Computed values

With PBEsol with the coupling to phonons, we obtain for calcium monocarbide (C2/m, #12) an electronic heat capacity coefficient γ$_{el}$ of 3.40 mJ/(mol K²).